According to r²SCAN, Y2GeO (I-42d, #122) has a cell volume per atom of 21.1 Å^3/atom.
At the r2SCAN+rVV10 level, Bi2IrO5 (P1) shows a cell volume per atom of 13.6 Å^3/atom.
According to r2SCAN+rVV10, ScPtGe2As5 (P21/m, #11) has an E_form of -0.36 eV/atom.
According to r2SCAN+U, CoRh3O6 (R-3m) (remark: the magnetic order is undecided) has a total magnetic moment per atom of 0.35 μB/atom.
At the r²SCAN level, Cu4IrO4 (Immm) (remark: the magnetic order is undecided) shows a maximum local magnetic moment of 0.28 Bohr magnetons, a saturation magnetisation μ_0M_s of 0.10 T and an absolute spin polarisation at the Fermi level of 68 %.
At the r²SCAN level, ZnHf2O5 (Cc, #9) shows a crystal density of 8.32 g/cm3, a decomposition energy (negative if stable) of 80 meV atom⁻¹ and a cohesive energy (E_coh) of 6.73 eV/atom.
According to r2SCAN+U, KMn4F12 (R-3, #148) has an E_form of -2.88 eV/atom.
At the r²SCAN level, ZnNbF6 (P42/m, #84) (remark: the magnetic order is undecided) shows a maximum local magnetic moment of 0.52 Bohr magnetons, a saturation magnetisation μ_0M_s of 0.10 T and a magnetic energy difference ΔE = E_other − EFM (lowest-energy other order) of 0.0 meV per magnetic atom.
At the r2SCAN+U level, CsFe3V2O10 (R3, #146) shows an E_form of -2.00 eV/atom.
At the r²SCAN level, Fe3Rh5Si2 (R-3m) shows an E_form of -0.47 eV/atom.
At the HSE level, Cr6Se2S7 (Cc, #9) shows a calculated Eg of 0.00 eV.
According to r²SCAN, MnCr2VTe4 (P-1, #2) has an E_form of -0.45 eV/atom.